First-principles data

r2SCAN+rVV10 shifted to the HSE06 gap gives orthorhombic CaAg2SiSe4 [I222] a refractive index in the long-wavelength limit of 2.64, an optical permittivity ε_opt of 6.97, a RI at 589 nm of 2.90, a long-wavelength refractive-index anisotropy of 0.231, a birefringence at 589 nm of 0.346 and a direct absorption edge (α = 1 μm⁻¹) of 2.28 eV.
DFT (r2SCAN) gives orthorhombic MoMnB3 [Cmcm] an EFG Vzz (Mo) of 4.50 ×10²¹ V/m², an electric field gradient asymmetry η at the molybdenum nucleus of 0.29, a Mo NQCC (absolute value) of 2.40 MHz, a highest-frequency Mo NQR line of 0.707 MHz, an EFG Vzz (Mn) of -2.52 ×10²¹ V/m² and an electric field gradient asymmetry η at the manganese nucleus of 0.32.
DFT (r2SCAN) gives Sc4Mo2Si3C3 [C2/c] a plasma energy of 2.03 eV, a vF,rms of 2.96 ×10⁵ m/s, a ρλ of 39.5 ×10⁻¹⁶ Ω m², a lowest plasma frequency ωp of 1.64 eV, a max. plasma freq. of 2.39 eV and a product of resistivity and electron mean free path along the most favourable axis of 32.4 ×10⁻¹⁶ Ω m².
r2SCAN+U shifted to the HSE06 gap predicts that CoFeO(PO4) [Pnma] has a refractive index in the long-wavelength limit of 1.93, an optical permittivity ε_opt of 3.71, a RI at 589 nm of 2.00, a long-wavelength refractive-index anisotropy of 0.148, a birefringence at 589 nm of 0.211 and an Abbe value of 14.
DFT (r2SCAN) gives tetragonal Ni8Pd [I4/mmm] an occupation n_3d per Ni atom of 8.8, an occupied Ni 3d band centre relative to EF of -2.33 eV, an occupation n_4d per Pd atom of 9.3 and an occupied Pd 4d band centre relative to EF of -3.79 eV.
DFT (r2SCAN) predicts that hexagonal ErPdZn [P-62m] has a real part ε1 of the complex permittivity for 633 nm light of -8.3 and an imaginary part of the relative permittivity at 633 nm of 12.
r2SCAN+U+rVV10 predicts that CsCd2MnI8 [P-1] has an occupation n_5p per Cs atom of 6.0, a VBM-referenced center of mass of the occupied Cs 5p partial DOS of -7.45 eV, an occupation n_4d per Cd atom of 10, a VBM-referenced center of mass of the occupied Cd 4d partial DOS of -7.97 eV, an occupation n_3d per Mn atom of 5.3 and a VBM-referenced center of mass of the occupied Mn 3d partial DOS of -4.15 eV.
DFT (r2SCAN) gives tetragonal Zr4FeCo3 [I4/mmm] (remark: metallic, and in good metals electrons carry most of the heat) a Pugh's ductility index (B/G) of 1.97, a compressional wave velocity of 5.40 km/s, a vt of 2.97 km/s, a Debye-averaged speed of sound of 3.31 km/s, a Debye temperature TD of 387 K and a minimal lattice thermal conductivity (k_min) of 0.98 W/m·K.
DFT (r2SCAN) predicts that hexagonal Y8IrIn3 [P6_3mc] (remark: metallic, and in good metals electrons carry most of the heat) has a Pugh's ductility index (B/G) of 1.78, a compressional wave velocity of 4.01 km/s, a vt of 2.27 km/s, a Debye-averaged speed of sound of 2.53 km/s, a Debye temperature TD of 248 K and a minimal lattice thermal conductivity (k_min) of 0.52 W/m·K.
DFT (r2SCAN) gives monoclinic SrLa2YS4 [P2/m] a Fermi-level density of states of 0.43 per eV per atom.
r2SCAN+U predicts that MnV5O12 [C2] has an elastic tensor component C44 of 26.8 GPa, an elastic tensor component C55 of 33.1 GPa, an elastic tensor component C66 of 50.5 GPa, an elastic tensor component C15 of -0.5 GPa, an elastic tensor component C25 of -6.2 GPa and an elastic tensor component C35 of 1.1 GPa.
r2SCAN+rVV10 gives trigonal Nd2GeCl2 [P-3m1] (remark: 4f levels left out) a computed bandgap energy of 0.22 eV.
r2SCAN shifted to the HSE06 gap predicts that Mg3Cd(CO3)4 [R32] has a refractive index in the long-wavelength limit of 1.66, an optical permittivity ε_opt of 2.76, a RI at 589 nm of 1.68, a long-wavelength refractive-index anisotropy of 0.186, a birefringence at 589 nm of 0.195 and an Abbe value of 63.
DFT (r2SCAN) predicts that tetragonal Hf3Rh2Cu [P4/mmm] has a Hf–Cu nearest-neighbor distance of 2.80 Å and a Hf–Rh nearest-neighbor distance of 2.81 Å.
DFT (r2SCAN) gives trigonal Ta3MoCr8 [P3m1] a volume-normalised absorption cross-section of a small spherical particle in water over 400–700 nm of 7.5 μm²/μm³ and a volume-normalised absorption cross-section of a small spherical particle in water over 700–1350 nm of 3.2 μm²/μm³.
r2SCAN shifted to the HSE06 gap gives K3V5S10 [P1] a refractive index in the long-wavelength limit of 3.30, an optical permittivity ε_opt of 10.9, a RI at 589 nm of 1.97, a long-wavelength refractive-index anisotropy of 1.304, a birefringence at 589 nm of 0.582 and a direct absorption edge (α = 1 μm⁻¹) of 0.83 eV.